DFT results

Formula & Space group & System & Functional & Remark & Result \\
\hline
a-InGaZnO$_{4}$ (cooling rate 270 K/ps) & - & In atom (bonded to 5 O at 2.00 to 2.35 Å), quenched sample no. 3, free of defects & LAK on r²SCAN geometries & such values missed their lab check, which had only other elements; a learned potential made the glass; the sign means little, as η is near 1 & quadrupole coupling C_Q of ¹¹⁵In 290 MHz \\
the reaction HBr* + O* → OH* + Br* on Mo(111) & - & - & rev-vdW-DF2 & not checked against measurements & reaction energy (each species adsorbed separately) -1.87 eV \\
loss of Br⁻ from SnHBr$_{3}$ on gas-phase electron attachment to leave neutral SnHBr$_{2}$ & - & - & ωB97M-V//ωB97X-D3(BJ) & not checked against measurements & thermochemical threshold energy at 0 K -0.15 eV \\
non-crystalline Ga-Zn oxide with Ga and Zn in a 1:2 molar ratio & - & - & G0W0 from r²SCAN & a learned potential made the glass; larger cells give narrower gaps & calculated gap with tail states 3.38 eV \\
gas-phase reaction Co(SiH3)(CO)4 → Co(SiH3)(CO)3 + CO & - & - & ωB97M-V//PBE0-D3(BJ) & this method missed its lab check & bond dissociation enthalpy at 298 K 136.1 kJ/mol; Gibbs energy of reaction at 298 K and 1 bar 89 kJ/mol; Gibbs energy of reaction at 500 K and 1 bar 56 kJ/mol; Gibbs energy of reaction at 700 K and 1 bar 24 kJ/mol \\
gaseous bis(dimethylamino)silane (SiH2(NMe2)2) & - & C atom (bonded to 3 H and N; one of 4 alike), isolated molecule & r²SCAN+rVV10 & - & shortest bond length C-H 1.09 Å; longest bond length C-H 1.10 Å; bond length C-N 1.45 Å \\
gas-phase electron–HCO collision process yielding the CO⁺ fragment ion, a neutral H atom and 2 free electrons & - & - & CCSD(T)//ωB97X-D3(BJ) & not checked against measurements & thermochemical threshold energy at 0 K 14.59 eV \\
gaseous CuBr2 & - & name: copper dibromide & B2GP-PLYP-D3(BJ)//ωB97X-D3(BJ) & not checked against measurements; the double hybrid and the other functionals disagree; a ground state's spin is unsure & adiabatic ionization energy 9.31 eV \\
chlorotrimethylsilane on the clean W(110) surface & - & coverage 0.88 per nm², reacted: split into SiC3H9 (on W) and Cl (on W), 1 Si-Cl bond opened & vdW-DF2 & the same calculation in r2SCAN+rVV10 missed its lab check; other products may be lower & reactive adsorption energy from the gas (negative if exothermic) -1.05 eV \\
4H-silicon carbide & P6$_{3}$mc & substitutional Mg impurity at the Si site complexed with a H interstitial defect (Mg$_\text{Si}$–H$_\text{i}$), 4H polytype, charge +1, spin 1, on the quasi-cubic site of Si, about Cs symmetry, nucleus: Si with 4 C at 1.85 to 1.88 Å, 1.85 Å from the atom with the most spin, mean of 2 alike & r²SCAN on HSE06 geometries & - & net spin on the atom (in its Voronoi cell) -0.002 electrons \\
MIM structure with a monoclinic HfO$_{2}$(010) dielectric and TiN(001) electrodes & - & O atom (bonded to 2 Hf at 1.96 to 2.00 Å and 1 Ti at 2.05 Å; 2.9 Å from the defect's centre; 2.0 Å into the monoclinic HfO2(010) from the electrode's outer plane) at O on N's site (in the electrode's outer plane) in a stack & r²SCAN ΔSCF & atoms' shifts narrowly missed their lab check; one small model of the interface; the stack has a lower, rebuilt form & core-level O 1s binding-energy shift (relative to the same atom without the defect) 0.08 eV \\
zinc(II) oxide & - & substitutional N impurity at the O site complexed with the Zn self-interstitial (N$_\text{O}$–Zn$_\text{i}$), charge +2, spin 1/2, about C1 symmetry, nucleus: O with 4 Zn at 1.92 to 2.02 Å, 3.22 Å from the atom with the most spin & r²SCAN on HSE06 geometries & - & quadrupole coupling eQVzz/h of ¹⁷O -1.05 MHz; net spin on the atom (in its Voronoi cell) 0.045 electrons \\
free-standing HfO$_{2}$ slab (parent phase: monoclinic P21/c, orientation: (110), cation layers: 8) & - & surface cell: 1 × 2, adsorbates: none & r²SCAN+rVV10 & not checked against measurements; the k-mesh can miss a band edge & ionisation energy (mean of both faces) 6.09 eV; electron affinity (mean of both faces) 1.78 eV; calculated band gap (counting any surface states) 4.3 eV \\
ZnPd$_{5}$P & P4/mmm & monocrystalline with (111) top facet, current flow in the plane of that facet and normal to [1$\bar{1}$0], zero surface specularity & r²SCAN + a Boltzmann size-effect model & not checked against measurements; its bulk resistivity comes from a calculation that missed its lab check & thin-film resistivity at 295 K (5 nm thick) 23.3 μΩ cm; thin-film resistivity at 295 K (10 nm thick) 17.3 μΩ cm; thin-film resistivity at 295 K (20 nm thick) 14.1 μΩ cm \\
bare Ru(0001) & - & band of the in-plane vibration of H bonded to three Ru (the higher in wavenumber of 2 such; one mode per cell) at the reacting site before the step Et* + H* → C2H6 (earlier: C2H6 dissociates at a bond to H), 1.0 nm² cell & GGA-PBEsol & such values missed their lab check in r2SCAN+rVV10 & harmonic wavenumber 917 cm-1 \\
aqueous cleavage of the Si-O bond of SiF2-O in the ring SiF2O(SiH2O)2 (a cluster model of strained SiO2) by water & - & in neat water with 3 additional explicit waters, associative route & ωB97M-V/SMD//B3LYP-D4 & this method missed its lab check & electronic energy of the reactant complex relative to the separated reactants -29.3 kJ/mol; electronic energy of the first transition state relative to the separated reactants (Si-O forms) -14.3 kJ/mol; electronic energy of the first intermediate relative to the separated reactants (adduct) -19.7 kJ/mol; electronic energy of the second transition state relative to the separated reactants (H transfer) -7.6 kJ/mol; electronic energy of the second intermediate relative to the separated reactants (adduct) -17.6 kJ/mol; electronic energy of the third transition state relative to the separated reactants (Si-O breaks and H transfer) -4.8 kJ/mol \\
amorphous SiO2 with 4.1 Si-CH3 per nm² & - & N atom (in F2N; bonded to 2 F, and to C of the surface) of reacted NF3 (split into CH3F2N (with CH3 from the slab, with no bond to the surface) and F (on Si)), coverage 0.69 per nm² & r²SCAN ΔSCF on r²SCAN+rVV10 geometries & its lab check passed, but had no case like this; one small patch, and a learned potential made the glass; other products may be lower & core-level N 1s binding energy (from the vacuum level of the adsorbate-free surface, calibrated to one measured line) 409.81 eV \\
a free-standing (001) film of 6 cation layers cut from tetragonal (P42/nmc) ZrO2 & - & indexed on a 3.6 × 3.6 × 5.2 Å cell, with 1 × (O replaced by 2 Cl) on each face per 26 Å² cell & r²SCAN+rVV10 & not checked against measurements; it may have no barrier to the lower form; only metastable & polar displacement of the cations relative to the anions in the film's middle (in-plane magnitude) 0.077 Å; polar displacement of the cations relative to the anions in the film's middle (out-of-plane magnitude) 0.000 Å \\
Ni(dmap)2 adsorbed on Si-terminated NiSi2(111) & - & dmap: 1-dimethylamino-2-propoxide & r²SCAN+rVV10//rev-vdW-DF2 & the same calculation in rev-vdW-DF2 missed its lab check on binding energies & harmonic free energy of adsorption at 10 Pa (200 °C) -0.24 eV; harmonic free energy of adsorption at 10 Pa (300 °C) 0.05 eV; harmonic free energy of adsorption at 10 Pa (400 °C) 0.34 eV \\
+2 charge state of a peroxide created by self-trapping of holes in a-In-Ga-O (In-to-Ga ratio of 2 to 1) & - & in the few-Å vicinity of a VBM O atom, initially threefold coordinated (Ga 1.81 Å, In 2.08 Å, In 2.14 Å) & HISS & a learned potential made the glass; not checked against measurements, and a related check on crystals missed; one site in one model & transition level below conduction band (+2/0) 1.62 eV; transition level above valence band (+2/0) 1.68 eV \\
gaseous TaF2Cl2 & - & name: dichlorodifluorotantalum & binary-encounter-Bethe (BEB) theory on Hartree-Fock orbitals with an ωB97M-V threshold & not checked against measurements; Hartree-Fock's electronic state may differ from DFT's & total electron-impact ionization cross section at 10 eV 0.139 Å²; total electron-impact ionization cross section at 12 eV 0.302 Å²; total electron-impact ionization cross section at 15 eV 0.930 Å²; total electron-impact ionization cross section at 20 eV 3.16 Å²; total electron-impact ionization cross section at 30 eV 6.82 Å²; total electron-impact ionization cross section at 50 eV 10.1 Å² \\
wurtzite Al0.75Sc0.25N with Zn on 8.33% of the cation sites and Si on 8.33% of the cation sites & - & stress-free, one quasi-random Al28Sc12Si4Zn4N48 cell & r²SCAN+rVV10 & - & effective coordination number of Zn 3.9; mean bond length of Zn 2.039 Å; effective coordination number of N 3.6; mean bond length of N 1.915 Å \\
NiSc$_{3}$C$_{4}$ & Immm & structure optimized with r2SCAN, axes chosen so that c > b > a & PBEsol + Boltzmann transport with a constant mean free path & not checked against measurements & transverse orbital magnetoresistance Δρ/ρ (averaged over three axes, with field times mean free path at 100 T nm) 1.2 %; transverse orbital magnetoresistance Δρ/ρ (averaged over three axes, with field times mean free path at 1000 T nm) 42 %; longitudinal orbital magnetoresistance Δρ/ρ (averaged over three axes, with field times mean free path at 100 T nm) 0.33 %; longitudinal orbital magnetoresistance Δρ/ρ (averaged over three axes, with field times mean free path at 1000 T nm) 6.4 % \\
metathesis reaction Pt(CH$_{3}$)$_{2}$(CO)$_{2}$ + SiH$_{2}$Cl$_{2}$ → Pt(CH$_{3}$)Cl(CO)$_{2}$ + SiH$_{2}$ClCH$_{3}$ in the gas phase & - & - & r²SCAN-D4//ωB97X-D3(BJ) & not checked against measurements; part of the path wasn't followed, so the barrier may be higher & activation enthalpy at 298 K (from separated reactants, singlet path) 167.6 kJ/mol \\
bare RuAl(110) & - & N atom (bonded to 2 H and C, and to Ru of the surface) of intact adsorbed MeNH2, coverage 1.00 per nm² & RPBE ΔSCF on r²SCAN+rVV10 geometries & its lab check passed, but had no case like this & core-level N 1s binding energy (from the Fermi level, calibrated to one measured line) 400.09 eV \\
β-Si$_{3}$N$_{4}$(0001) surface with 6.0 OH and 6.0 NH groups per nm² & - & Hf atom (bonded to 4 Cl, and to O of the surface) of intact adsorbed HfCl4, surface concentration Γ = 0.67 nm⁻² & HSE06 ΔSCF on r²SCAN+rVV10 geometries & not checked against measurements; the surface is metastable, as it has a lower form; a bond of the surface opens; less sure for a transition metal in a compound & core-level Hf 4f7/2 binding-energy shift (relative to Hf bonded to 4 Cl in gaseous HfCl4) -1.38 eV \\
c-Ge (Fd-3m) containing 1.4×10²¹ Sb atoms per cm³ on lattice sites (3.12 at.%) & - & non-SOC calculation, ordered array of neutral impurities, host at its undoped r2SCAN lattice constants, conduction band edge defined at L & HSE06 on r²SCAN geometries & not checked against measurements & band velocity relative to the undoped band's (corrected for the array's band folding, at the Fermi surface) 1; spectral weight kept by the unfolded band (at the Fermi surface) 98 %; share of the band on Sb (at the Fermi surface) 7.0 %; share of the band on the replaced atom before doping (at the Fermi surface) 3.1 % \\
amorphous TiO$_{2}$ surface bearing 4.1 OH groups per nm² & - & reaction O-H* + RuO4 → O-RuO3(OH)*, cell footprint 1.46 nm², gas pressure set to 10 Pa & transition-state theory on ωB97M-V//r²SCAN+rVV10 & r2SCAN+rVV10 missed its lab check on sticking probabilities; one patch of a glass that a learned potential made & Arrhenius activation energy of the reaction from the adsorbed state (250 °C) 1.51 eV; log10 of the rate constant of the reaction from the adsorbed state in s⁻¹ (250 °C) -3.1; log10 of the forward rate per site in s⁻¹, ignoring the reverse reaction (250 °C) -10.4 \\
amorphous Ga2O3 & - & Ga atom (bonded to 5 O at 1.87 to 2.11 Å), defect-free, quenched sample 1 & LAK on r²SCAN geometries & such values missed their lab check; a learned potential made the glass & quadrupole coupling C_Q of ⁷¹Ga -15.1 MHz \\
gaseous Rh(iPr-amd) & - & name: (N,N'-diisopropylacetamidinato)rhodium & ωB97X-D3(BJ) & a ground state's spin is unsure & zero-point energy 6.648 eV \\
bare TiN(100) & - & Ru atom (in O3Ru; bonded to 3 O, and to N of the surface) of the adsorbed product of the step RuO4 → RuO3* + O*, coverage 0.86 per nm² & RPBE ΔSCF on r²SCAN+rVV10 geometries & not checked against measurements; may be in another magnetic state; the product may have lower forms; less sure for a transition metal in a compound & core-level Ru 3d5/2 binding-energy shift (relative to Ru bonded to 4 O in gaseous RuO4, after adding the adsorbate-free surface's work function) -12.44 eV \\
polar orthorhombic (Pca21) ZrO2 with Ca on 3.12% of the cation sites and compensating vacancies on 1.56% of the O sites & - & (001) film at +1% biaxial strain, one quasi-random Zr31CaO63 cell, uniform polarization reversal through the tetragonal structure & GGA-PBEsol & the same calculation in r2SCAN+rVV10 missed its lab check; real films switch at far lower fields & intrinsic coercive field from the path's steepest slope (forward) 8.1 MV/cm; intrinsic coercive field from the path's steepest slope (backward) 6.1 MV/cm \\